beta-germanium nitride, substitutional beryllium impurity at the germanium site, 1 of 18 replaced | r2SCAN | unit-cell parameter a 8.035 Å | c-axis length 3.059 Å | mean distance between the dopant and its 4 nearest neighbours 1.752 Å | change in average atomic volume -0.768 %
Y8P3Te4Se (R-3m) | r2SCAN | unit-cell parameter a 8.278 Å | c-axis length 21.15 Å
LaRuSn, film, in (001) orientation,, film thickness ~10 Å, plane indexed on the ordered lattice | PBEsol | unit-cell parameter a 4.803 Å | lattice constant b 11.68 Å | ⟨d$_{NN}$⟩ 2.510 Å | vertical height h between the lowest and highest atoms 8.142 Å
ilmenite-type zinc metagermanate, substitutional cadmium impurity at the zinc site, 1 of 8 replaced | r2SCAN | unit-cell parameter a 5.000 Å | c-axis length 14.01 Å | mean distance between the dopant and its 3 nearest neighbours 2.145 Å | change in average atomic volume 2.060 %
rhombohedral aluminum carbide, substitutional chlorine impurity at the carbon site (6-fold site), 1 of 21 replaced | r2SCAN | unit-cell parameter a 3.378 Å | c-axis length 25.14 Å | mean distance between the dopant and its 6 nearest neighbours 2.647 Å | change in average atomic volume 3.217 %
D022 niobium trialuminide, substitutional beryllium impurity at the aluminum site (site 1 of 2), with 3.7% beryllium | r2SCAN | unit-cell parameter a 3.819 Å | c-axis length 8.578 Å | mean distance between the dopant and its 12 nearest neighbours 2.783 Å | change in average atomic volume -0.806 %
Mo$_{4}$AgCuAl$_{10}$ (Pmmm, no. 47) | r2SCAN | unit-cell parameter a 3.784 Å | lattice constant b 7.626 Å | c-axis length 8.254 Å
B2 WMo (Pm-3m) | r2SCAN | unit-cell parameter a 3.159 Å
ordered Si$_{0.5}$Ge$_{0.125}$Sn$_{0.375}$ (R3, no. 146) | r2SCAN | unit-cell parameter a 10.16 Å | c-axis length 6.249 Å
BaAg$_{2}$BiAs (P4/nmm, no. 129), substitutional strontium impurity at the barium site, 1 of 8 replaced | r2SCAN | unit-cell parameter a 4.726 Å | c-axis length 11.73 Å | mean distance between the dopant and its 17 nearest neighbours 3.673 Å | change in average atomic volume -0.440 %
ordered In$_{0.5}$Ga$_{0.5}$As (Amm2, no. 38), substitutional selenium impurity at the arsenic site (next to 1 As and 5 In), 1 of 24 replaced | PBEsol | unit-cell parameter a 16.73 Å | lattice constant b 5.492 Å | c-axis length 5.552 Å | mean distance between the dopant and its 6 nearest neighbours 2.817 Å | change in average atomic volume 0.797 %
MnFe$_{4}$Ni (Amm2, no. 38) | PBEsol | unit-cell parameter a 3.943 Å | lattice constant b 2.829 Å | c-axis length 11.75 Å | D$_{calc}$ 8.539 g/cm^3 | ⟨d$_{NN}$⟩ 2.400 Å | closest atom–atom distance 2.380 Å